First-principles data

Cs3LiCe2Te6 (C2/m) by r²SCAN+rVV10 → n(Cs 5p) per atom summed over filled states 6.0, mean energy of the filled cesium 5p states measured from the valence band edge -8.29 eV, n(Ce 5d) per atom summed over filled states 2.1, n(Ce 4f) per atom summed over filled states 1.0, mean energy of the filled cerium 4f states measured from the valence band edge -0.37 eV, n(Te 5s) per atom summed over filled states 1.7
C7H6CuIN4 (No. 5) by r²SCAN+rVV10 → n(H 1s) per atom summed over filled states 0.6, mean energy of the filled hydrogen 1s states measured from the valence band edge -7.59 eV, n(I 5p) per atom summed over filled states 5.6, mean energy of the filled iodine 5p states measured from the valence band edge -2.43 eV